C_ad on RuAl(110) (mixed Al/Ru termination), 1.3 C atoms/nm², most stable site
functional: rev-vdW-DF2
z(C) − z(top atoms of clean surface): 1.11 angstrom
shortest C–Ru distance: 1.86 angstrom
Bader charge on C: -0.81 e

transition state for C diffusion into Al-terminated Al3Ti(110), 1.4 C atoms/nm², between its most stable site up to 2.15 Å deep and that 2.15 to 5 Å deep
functional: rev-vdW-DF2
remark: a whole plane shifted sideways, so it may depend on the slab's size
z(C) − z(top atoms of clean surface): -4.61 angstrom
shortest C–Al distance: 1.87 angstrom
shortest C–Ti distance: 2.21 angstrom
Bader charge on C: -2.75 e